Calculated properties

* (001)-oriented monoclinic Pd₂Eu₅ surface [C2/c], 11.4 Å thin film: DFT-r2SCAN surface energy per unit area 0.8 J m-2
* (100)-oriented tetragonal Tl₂MgSiTe₄ surface [I4̄2m], 16.7 Å thin film: PET-OMAD-S (machine-learned potential) surface energy per unit area 0.2 J m-2
* (112̄0)-oriented trigonal Al₂NiPd₃Zr₂ surface [P3m1], 4.2 Å thin film: SOGGA (remark: doubtful: it includes the strain energy of another functional's geometry) surface energy per unit area 2.0 J m-2
* LiLa2O3H [Immm], (010) surface, 9.3 Å film: N12-SX (remark: doubtful: it includes the strain energy of another functional's geometry) surface energy per unit area 1.1 J m-2
* CaTaGe [P4/nmm], (101) surface, 14.3 Å film: r²SCAN+SOC (remark: doubtful: it includes the strain energy of another functional's geometry) surface energy per unit area 1.7 J m-2
* (112̄0)-oriented trigonal ZnBeTe₂ surface [P3m1], 4.1 Å thin film: r²SCAN+rVV10 surface energy per unit area 0.4 J m-2
* (110)-oriented tetragonal AgPd₂Zr surface [P4/mmm], 9.7 Å thin film: vdW-DF-cx (remark: doubtful: it includes the strain energy of another functional's geometry) surface energy per unit area 1.7 J m-2
* (001)-oriented orthorhombic Ti₂BN surface [Cmcm], 4.5 Å thin film: PET-MAD-S 1.6 (machine-learned potential) surface energy per unit area 3.3 J m-2
* Sc5SbTe4 [I4/m], (001) surface, 8.7 Å film: PET-OMat-S (machine-learned potential) surface energy per unit area 0.3 J m-2
* (010)-oriented orthorhombic NiMgSi surface [Pnma], 5.9 Å thin film: DFT-PBEsol surface energy per unit area 1.5 J m-2
* SrPdZnSn2 [P4/nmm], (100) surface, 6.8 Å film: DFT-HSE06 (remark: doubtful: it includes the strain energy of another functional's geometry) surface energy per unit area 0.8 J m-2
* YGe3 [Cmcm], (110) surface, 7.8 Å film: DFT-r2SCAN surface energy per unit area 1.1 J m-2
* (100)-oriented monoclinic CdPb₄Te₅ surface [C2/m], 15.4 Å thin film: r²SCAN+SOC (remark: doubtful: it includes the strain energy of another functional's geometry) surface energy per unit area 0.3 J m-2
* Be2Y2SiO7 [P-421m], (100) surface, 3.6 Å film: HISS (remark: doubtful: it includes the strain energy of another functional's geometry) surface energy per unit area 1.4 J m-2
* (100)-oriented tetragonal MoTa₄C₄ surface [I4/m], 13.8 Å thin film: PET-OMAD-S (machine-learned potential) surface energy per unit area 2.8 J m-2
* CuIn5 [I4/mcm], (100) surface, 3.5 Å film: DFT-r2SCAN surface energy per unit area 0.6 J m-2
* (110)-oriented rocksalt radium oxide surface, 16.0 Å thin film: DFT-HSE06 surface energy per unit area 0.6 J m-2
* rhombohedral Ru (elemental ruthenium) [R3̄m], (112̄0) slab, 5.4 Å thin film: DFT-HSE06 (remark: doubtful: it includes the strain energy of another functional's geometry) surface energy per unit area 3.5 J m-2
* Ir2Ni5Ga [Fmmm], (110) surface, 6.3 Å film: SevenNet-l3i5 (machine-learned potential) surface energy per unit area 2.1 J m-2
* (010)-oriented orthorhombic IrWHf₂O₈ surface [Cmm2], 10.2 Å thin film: HISS (remark: doubtful: it includes the strain energy of another functional's geometry) surface energy per unit area 0.8 J m-2
* (111)-oriented cubic In₂Sc₆O surface [Fm3̄m], 15.4 Å thin film: r²SCAN+D3(BJ) surface energy per unit area 1.5 J m-2
* (010)-oriented monoclinic RuBa₂O₂Se₂ surface [C2/m], 10.0 Å thin film: DFT-PBEsol surface energy per unit area 0.7 J m-2
* (001)-oriented monoclinic Ni₂Co₅ surface [C2/m], 5.4 Å thin film: DFT-HSE06 (remark: doubtful: it includes the strain energy of another functional's geometry) surface energy per unit area 1.7 J m-2
* (101̄0)-oriented C14 Laves phase Mg₂Ba surface, 17.0 Å thin film: DFT (LDA) (remark: doubtful: it includes the strain energy of another functional's geometry) surface energy per unit area 0.7 J m-2
* (111)-oriented cubic MoW surface [Fd3̄m], 10.9 Å thin film: TM (remark: doubtful: it includes the strain energy of another functional's geometry) surface energy per unit area 4.0 J m-2
* hexagonal Mn (elemental manganese) [P6₃/mmc], (0001) slab, 15.9 Å thin film: DFT (LDA) surface energy per unit area 3.2 J m-2
* (112̄0)-oriented hexagonal Nb₄C₂SiGe surface [P6̄m2], 4.8 Å thin film: r²SCAN+D3(BJ) surface energy per unit area 2.7 J m-2
* Y8Al [I4/mmm], (110) surface, 14.8 Å film: SCAN+rVV10 (remark: doubtful: it includes the strain energy of another functional's geometry) surface energy per unit area 1.2 J m-2
* (010)-oriented orthorhombic SnAuScS₂Se surface [Cmcm], 21.0 Å thin film: PET-MAD-S 1.6 (machine-learned potential) surface energy per unit area 0.2 J m-2
* Sn3AsTe2 [I4/mmm], (110) surface, 6.1 Å film: DFT-r2SCAN surface energy per unit area 0.2 J m-2
* (101̄0)-oriented hexagonal SnPd surface [P6₃/mmc], 10.6 Å thin film: DFT-HSE06 (remark: doubtful: it includes the strain energy of another functional's geometry) surface energy per unit area 1.0 J m-2
* (001)-oriented monoclinic CuNi₂ surface [C2/c], 10.1 Å thin film: MACE-MPA-0 (machine-learned potential) surface energy per unit area 1.8 J m-2